## Nowotny–Juza ZnLiP, gap: HSE06, wavelength: 589, thickness: 500
r2SCAN with independent particles and HSE06's gap, at long wavelengths results
n(0) (IPA): 2.90
static birefringence Δn (IPA): 0.000

## MgGaF5 [C2221], gap: G0W0, wavelength: 157, thickness: 500
r2SCAN with independent particles and G0W0's gap, at long wavelengths results
n(0) (IPA): 1.39
static birefringence Δn (IPA): 0.006

## triclinic Hf₁₅SiO₃₂ [#1], gap: HSE06, wavelength: 589, thickness: 500
r2SCAN with independent particles and HSE06's gap, at long wavelengths results
n(0) (IPA): 2.05
static birefringence Δn (IPA): 0.060

## orthorhombic Li₂B₂Se₅ [#63], gap: HSE06, wavelength: 589, thickness: 500
r2SCAN with independent particles and HSE06's gap, at long wavelengths results
n(0) (IPA): 2.28
static birefringence Δn (IPA): 0.499